DFT results

Formula & System & Method & Remark & Adsorption energy (negative if bound) [eV] \\
\hline
GaEt3 adsorbed on amorphous SiO2 with 4.1 OH per nm² & undissociated, 0.69 molecules/nm² & RPBE-D3//r2SCAN+rVV10 & the same calculation in r2SCAN+rVV10 missed its lab check; one small patch, and a learned potential made the glass; the surface is metastable, as it has a lower form & -0.79 \\